Within rev-vdW-DF2, the band of the S-H stretch of weakly hydrogen-bonded SH bonded to Mo (one mode per cell) at the reacting site after the step O-MoOCl3* + H2S → O-MoOCl2(SH)* + HCl (earlier: MoOCl4 binds at O-H and loses Cl as HCl) on α-cristobalite SiO2(101) with 4.9 single silanols per nm² (1.6 nm² cell) (remark: not checked against measurements; the product may have lower forms) is found to have an IR band intensity per simulation cell (electric field along the surface normal) of 5.8 km/mol.